First-principles data

Rb3Ba2US6 (C2/m); r²SCAN+rVV10; computed band gap 1.42 eV
Na4NpO4(OH)3·2H2O (P-1); HSE; computed band gap 3.59 eV
CaY2O4 (Pnma); HSE; computed band gap 5.31 eV
Pb2PdBr6 (P21/c); HSE; computed band gap 2.39 eV